1. Mg4Pt2PdIn (R-3m), on the lattice of Mg4Pt2PdAg: DFT (PBEsol) bulk modulus 123 GPa
2. La2 Ni1 Pd1 Pt8 (P-6m2): HSE06 hybrid DFT calculated band gap 0.00 eV